DFT results

corundum-type Co<sub>4</sub>Nb<sub>2</sub>O<sub>9</sub> / r2SCAN+U / Pugh's ductility index (B/G) 3.20 / longitudinal wave velocity 6.57 km s⁻¹ / transverse wave speed c<sub>T</sub> 3.08 km s⁻¹ / average speed of sound 3.47 km s⁻¹ / T<sub>Debye</sub> 466 K / amorphous limit of the lattice thermal conductivity 1.4 W/mK
Ge<sub>2</sub>O<sub>6</sub>Ti [C2/c, #15] / r2SCAN meta-GGA / Pugh's ductility index (B/G) 1.76 / longitudinal wave velocity 6.36 km s⁻¹ / transverse wave speed c<sub>T</sub> 3.62 km s⁻¹ / average speed of sound 4.02 km s⁻¹ / T<sub>Debye</sub> 511 K / amorphous limit of the lattice thermal conductivity 1.4 W/mK